{"formula": "NbTi3C2Si2", "sg": "Pmm2", "xc": "DFT-PBEsol", "calculated energy gap [eV]": 0.0}
{"formula": "ordered Hg0.5Mg0.5S0.75Se0.25", "sg": "P3m1", "xc": "PET-OMat-S (machine-learned potential)", "heat of formation [eV atom⁻¹]": -0.7}
{"formula": "ScCu2AlO4", "sg": "C2/m", "xc": "SevenNet-l3i5+D3(BJ) (machine-learned potential)", "cell volume per atom [Å^3/atom]": 11}
{"formula": "ordered Sc0.4In0.2Al0.4N", "sg": "I4/mmm", "case": "+1% [001] uniaxial strain", "xc": "DFT-PBEsol", "calculated energy gap [eV]": 0.7}
{"formula": "AlVC2", "sg": "P63mc", "xc": "DFT (LDA)", "heat of formation [eV atom⁻¹]": 0.2}
{"formula": "A15 V3Pt", "case": "biaxial ε∥ = -1.5%, (110) plane", "xc": "DFT-PBE", "DOS within ~0.2 eV of EF [states/eV per atom]": 1.358, "elastic strain energy [meV/atom]": 7.383, "mean in-plane stress σ∥ (positive = tensile) [GPa]": -5.720}
{"formula": "LiAlS2", "sg": "P3m1", "xc": "DFT-PBEsol", "arithmetic mean of the Voigt and Reuss shear moduli [GPa]": 17.36, "E_Hill [GPa]": 45.96, "C11 [GPa]": 84.81, "C12 [GPa]": 40.68, "C13 [GPa]": 23.51}
{"formula": "WMo3S8", "sg": "Pmm2", "case": "-1% biaxial strain in the (010) plane", "xc": "r2SCAN+D3(BJ)", "d_max from W to its first coordination shell [angstrom]": 2.397, "strain perpendicular to the (010) plane [%]": 0.393}